SrSnHf2O6 in No. 123 | SevenNet-l3i5 (machine-learned potential) | lowest optical phonon at the zone centre (negative if imaginary) -135.0 cm⁻¹
NbMo in No. 65 | PET-OMat-S (machine-learned potential) | lowest optical phonon at the zone centre (negative if imaginary) 181.4 cm⁻¹
In2Al3P2As3 in R3m, at 2 GPa | PBEsol | lowest optical phonon at the zone centre (negative if imaginary) 37.53 cm⁻¹
Al3In in No. 139 | PET-OMat-S (machine-learned potential) | lowest optical phonon at the zone centre (negative if imaginary) 121.6 cm⁻¹
Zr3Ge3N8 in No. 166 | PBE | lowest optical phonon at the zone centre (negative if imaginary) -76.52 cm⁻¹
HfNiGe in No. 216, +1% (001) biaxial strain | MACE-MPA-0+D3(BJ) (machine-learned potential) | lowest optical phonon at the zone centre (negative if imaginary) 181.1 cm⁻¹
Ga2PAs in P-4m2, on the lattice of In2PAs | PBE | lowest optical phonon at the zone centre (negative if imaginary) 88.35 cm⁻¹
SrCaV2O6 in No. 123 | SevenNet-0 (machine-learned potential) | lowest optical phonon at the zone centre (negative if imaginary) 51.57 cm⁻¹
In4Ga3P7 in No. 160 | PET-OMat-S (machine-learned potential) | lowest optical phonon at the zone centre (negative if imaginary) 32.97 cm⁻¹
TlSbTe2 in No. 166 | PBEsol | lowest optical phonon at the zone centre (negative if imaginary) 54.06 cm⁻¹
Mg2LaTe3F in No. 187 | PBEsol | lowest optical phonon at the zone centre (negative if imaginary) 65.52 cm⁻¹ | mean electronic relative permittivity 8.717
CdO in Fm-3m, +0.8% uniaxial strain along [110] | PET-OMat-S (machine-learned potential) | lowest optical phonon at the zone centre (negative if imaginary) 223.4 cm⁻¹